Computed values

| Crystal | Symmetry | System | Functional | Strain energy [meV/atom] | Uniaxial stress σ (positive in tension) [GPa] |
|---|---|---|---|---|---|
| LaAgOS | P3m1 | +1.2% uniaxial strain along [1-100] | PBEsol | 0.312 | 0.455 |